First-principles data

1. hexagonal BN, O substitutional on N, at the measured lattice, charge 0, spin 1/2, about Cs symmetry, nucleus: N with 3 B at 1.43 to 1.46 Å, 3.88 Å from the atom with the most spin, mean of 2 alike: HSE06 hybrid DFT principal ¹⁴N hyperfine value (smallest in size) 0.22 MHz, principal ¹⁴N hyperfine value (middle in size) 0.34 MHz, principal ¹⁴N hyperfine value (largest in size) 0.63 MHz, core-polarization part of the isotropic ¹⁴N hyperfine coupling 0.05 MHz